Computed values

Crystal, System, Functional, Remark, Result
"polar orthorhombic ZrO2 whose cation sites are 12.5% Gd and 6.25% Ti, with 3.12% of the O sites vacant to compensate", "fully relaxed, single Zr26Gd4Ti2O62 SQS", r²SCAN+rVV10, not checked against measurements; the polar phase is strongly distorted, K_VRH 203 GPa; polycrystalline shear modulus in the Hill approximation 88 GPa
"Ru(0001), with a quarter layer of O in hcp hollows (2×2)", "Ti atom (in Cl3Ti; bonded to 3 Cl, and to 2 O and Ru of the surface) of reacted TiCl4 (split into Cl3Ti (on O and Ru) and Cl (on Ru)), coverage 0.99 per nm²", PBEsol ΔSCF on r²SCAN+rVV10 geometries, not checked against measurements; other products may be lower; less sure for a transition metal in a compound, "Ti 2p3/2 chemical shift from titanium bonded to 4 Cl in the free TiCl4 molecule, vacuum-referenced by adding the adsorbate-free surface's work function -3.85 eV"